Simulation summary

Zr3Ta2Sn3 in P63/mcm by r2SCAN meta-GGA => calculated E_gap 0.0 eV